Calculated properties

Calculations on the thorium nickel silicide Th3Ni4Si4 [Immm] with r2SCAN yield a mean interband ε″ (800–2500 nm) of 32.
With r2SCAN, we obtain for intermetallic PdCu4Au3 [Pmma] a mean interband ε″ (800–2500 nm) of 23.
Calculations on intermetallic RhAu2Zn [P4/mmm] with r2SCAN yield a mean interband ε″ (800–2500 nm) of 31.
With r2SCAN, we obtain for the scandium titanium tin carbide ScTiSnC [P-3m1] a mean interband ε″ (800–2500 nm) of 25.
With r2SCAN, we obtain for ZrWSi [Pnma] a mean interband ε″ (800–2500 nm) of 36.
Calculations on cubic Laves phase Mg2La with r2SCAN yield a mean interband ε″ (800–2500 nm) of 50.
Calculations on intermetallic LaTi2Rh2 [I4/mmm] with r2SCAN yield a mean interband ε″ (800–2500 nm) of 32.
Calculations on Re2Th2Si2C [C2/m] with r2SCAN yield a mean interband ε″ (800–2500 nm) of 23.
With r2SCAN, we obtain for Sc3Pt3CuGe2 [P-62m] a mean interband ε″ (800–2500 nm) of 29.
With r2SCAN, we obtain for Y6Si2Se3S [C2/m] a mean interband ε″ (800–2500 nm) of 4.4.
Calculations on intermetallic Zr5Sn [Cmmm] with r2SCAN yield a mean interband ε″ (800–2500 nm) of 49.
With r2SCAN, we obtain for the magnesium vanadium gallium carbide MgV4GaC2 [P-6m2] a mean interband ε″ (800–2500 nm) of 36.
Calculations on MgZr4Zn5 [P4/mmm] with r2SCAN yield a mean interband ε″ (800–2500 nm) of 36.
Calculations on Ni2Y3B2N3 [I4/mmm] with r2SCAN yield a mean interband ε″ (800–2500 nm) of 11.
Calculations on the yttrium gold aluminum silicide YAuAl4Si2 [R-3m] with r2SCAN yield a mean interband ε″ (800–2500 nm) of 15.
With r2SCAN, we obtain for intermetallic La4Rh2Pd5 [P2/m] a mean interband ε″ (800–2500 nm) of 26.